Computed values

Within r²SCAN+rVV10, orthorhombic InOCl [Pmmn, no. 59] is found to have a rms displacement at 298 K (Cl, a) of 0.098 Å, a rms displacement at 298 K (Cl, b) of 0.192 Å and a rms displacement at 298 K (Cl, c) of 0.108 Å.